Computed values

Calculations on CN on Mo(321) (1.11 nm² cell) with rev-vdW-DF2 yield an E_f/adsorbate (mean) at 9.9 per nm², gas references CH4, NH3 and H2 of 1.04 eV and an E_f/adsorbate (mean) at 10.8 per nm², gas references CH4, NH3 and H2 of 1.19 eV. Calculations on an adlayer of CHC on Si-terminated hexagonal MoSi2(10-11) (1.07 nm² cell) with rev-vdW-DF2 (remark: not checked against measurements; the surface itself rearranges) yield a mean reaction energy per adsorbate for forming the adlayer from CH4(g) and H2(g), at 8.4 nm⁻² of 3.21 eV, a mean reaction energy per adsorbate for forming the adlayer from CH4(g) and H2(g), at 9.4 nm⁻² of 3.32 eV, a mean reaction energy per adsorbate for forming the adlayer from CH4(g) and H2(g), at 12.2 nm⁻² of 3.55 eV and a mean reaction energy per adsorbate for forming the adlayer from CH4(g) and H2(g), at 14.1 nm⁻² of 3.78 eV. With optB88-vdW//rev-vdW-DF2, we obtain for SiF adsorbed on PtSi(011) with Si termination (axes b < a < c) (1.58 nm² cell) (remark: not checked against measurements; the surface itself rearranges) an E_f/adsorbate (mean) at 10.8 per nm², gas references HF, SiH4 and H2 of -1.39 eV. Calculations on CH3C adlayer on Si-terminated CoSi2(111) (1.12 nm² cell) with r2SCAN+rVV10//rev-vdW-DF2 (remark: not checked against measurements; the surface itself rearranges) yield a mean reaction energy per adsorbate for forming the adlayer from CH4(g) and H2(g), at 3.6 nm⁻² of 2.52 eV, a mean reaction energy per adsorbate for forming the adlayer from CH4(g) and H2(g), at 5.4 nm⁻² of 2.51 eV, a mean reaction energy per adsorbate for forming the adlayer from CH4(g) and H2(g), at 6.3 nm⁻² of 2.50 eV, a mean reaction energy per adsorbate for forming the adlayer from CH4(g) and H2(g), at 7.2 nm⁻² of 2.57 eV and a mean reaction energy per adsorbate for forming the adlayer from CH4(g) and H2(g), at 8.1 nm⁻² of 2.55 eV.